LuSi₂NbO₈ (I4̄m2), (001) in-plane biaxial strain of +3%
functional: SCAN
calculated direct gap Eg,dir: 3.195 eV

CoFe₂Mn (R3̄m), ε_[112̄0] = +1%, uniaxial
functional: DFT (PBE)
remark: doubtful
density of states N(E) averaged over approximately EF ± 0.2 eV: 1.328 states/eV per atom
avg. Fermi velocity vF: 2.804 10⁵ m/s
spin polarization P close to the Fermi level: -12.18 %
maximum spin magnetic moment on a single atom: 1.876 μ_B
energy difference ΔE with respect to the unstrained lattice: 0.636 meV per atom
uniaxial stress (tension positive): 1.959 GPa